First-principles data

Fe3F8·2H2O (P-1) was studied in r2SCAN+U, where its Bader partial charge averaged over Fe sites equals 1.99 e, its Bader partial charge averaged over O sites equals -1.24 e, its Bader partial charge averaged over H sites equals 0.64 e and its Bader partial charge averaged over F sites equals -0.75 e. tetragonal Bi₉Ti₈ (P4/nmm) was studied in r2SCAN meta-GGA, where its Bader partial charge averaged over Ti sites equals 1.01 e and its Bader partial charge averaged over Bi sites equals -0.90 e.